Simulation summary

r2SCAN+rVV10 gives rhombohedral Pb2Zn5S7 in R3m a heat of formation of -0.8 eV atom⁻¹.